[PBEsol+DMFT at 600 K] monoclinic LuNiO3: fractional character of one magnetic ion type at the poorer band-gap edge from DMFT = 12 %
[DFT (r2SCAN)] cubic CsGeI3, (100) slab (remark: perhaps lowered by a distortion): surface energy per unit area = 0.10 J/m2
[r2SCAN+U+rVV10] Pb2TiO6 (P42/mnm): formation energy from the elements = -1.77 eV per atom
[r2SCAN+DMFT at 600 K with a fixed double counting] MnFeSi2 (P21), double counting: fixed, bands: r2scan, kelvin: 600: smaller of the magnetic-ion shares of the valence and conduction band edge states in DMFT, taken as 0 when no gap exists or a wide band sets it = 0.00 %
[DFT (r2SCAN)] TiV2In (Fm-3m): D_calc = 6.47 g/cm³, formation energy with respect to competing phases = 37 meV per atom, cohesive energy per atom = 4.20 eV per atom, total DOS at the Fermi energy = 1.49 per eV per atom
[DFT (r2SCAN)] VCrAl4 (P6422), without spin polarization: formation energy from the elements = 0.03 eV per atom
[DFT (r2SCAN)] Sr3P2 (I41/amd), without spin polarization: volume = 36.2 Å³ per atom
[r2SCAN+rVV10] InGaSe (P-3m1): net magnetization = 0.00 μB/atom
[DFT (r2SCAN)] MgB3N3Se (P-3): formation energy from the elements = -1.38 eV per atom
[DFT (r2SCAN)] NbGa3B2 (P3m1): formation energy from the elements = -0.30 eV per atom
[r2SCAN+D4] S (P21/c): net magnetization = 0.00 μB/atom
[DFT (r2SCAN)] TiMo6S8 (R-3): net magnetization = 0.00 μB/atom
[r2SCAN+rVV10] MoAu5P4 (P-1), no spin: formation energy from the elements = -0.05 eV per atom
[DFT (r2SCAN)] GeS2 (P42/nmc): net magnetization = 0.00 μB/atom
[r2SCAN+rVV10] RbB4CN3 (P-6m2), (0001) slab: ionization potential (IP) = 1.14 eV
[hybrid DFT (HSE06)] Cu3NiO5 (P-1): formation energy from the elements = -0.66 eV per atom
[DFT (r2SCAN)] defect chalcopyrite CdGa2Te4 (I-4): bulk modulus B = 30 GPa
[DFT (r2SCAN)] Os2FeAl (P-3m1): net magnetization = 0.00 μB/atom
[hybrid DFT (HSE06)] Hg3P2I2 (R-3m): theoretical energy band gap = 1.89 eV
[DFT (r2SCAN)] Zn2RhO4 (Imma), (211) surface: surface energy per unit area = 1.31 J/m2
[hybrid DFT (HSE06)] InVO4 (Pnc2): theoretical energy band gap = 3.69 eV
[r2SCAN+U] MoAsO4 (Pna21): net magnetization = 0.00 μB/atom
[r2SCAN+U] LiMnOsTcO6 (C2): modulus of rigidity = 73 GPa, Young's modulus = 189 GPa
[DFT (r2SCAN)] NbWMn2 (Fm-3m), (331) surface, no spin: surface energy per unit area = 3.02 J/m2
[DFT (r2SCAN)] Ba2Tc3O8 (Cmmm), (10-1) slab (remark: may be polar): surface energy per unit area = 1.18 J/m2
[r2SCAN+U] MnScThO5 (Pc): formation energy from the elements = -3.41 eV per atom
[r2SCAN+rVV10] GeNb2O7 (P-1): net magnetization = 0.00 μB/atom
[DFT (r2SCAN)] SrCaSc2O5 (P4/mmm): theoretical energy band gap = 2.46 eV
[BEEF-vdW] Co3Si5 (R-3m), compare: mixture: BEEF-vdW formation energy = -0.405 eV per atom, σ(ΔEf) over the BEEF-vdW ensemble = 0.177 eV per atom, spread of ΔE = E − E(competing-phase mixture) = 14 meV per atom, share of ensemble functionals that energetically favor it over the mixture of competing phases = 6 %
[r2SCAN+rVV10] PdTeO4 (P2/m): D_calc = 6.34 g/cm³, formation energy with respect to competing phases = 96 meV per atom, cohesive energy per atom = 3.84 eV per atom
[DFT (r2SCAN)] Cs3Au3Bi2 (Cmce): D_calc = 7.02 g/cm³, formation energy with respect to competing phases = -22 meV per atom, cohesive energy per atom = 2.58 eV per atom
[r2SCAN+U] SrMn(CO3)2 (P21): volume = 12.0 Å³ per atom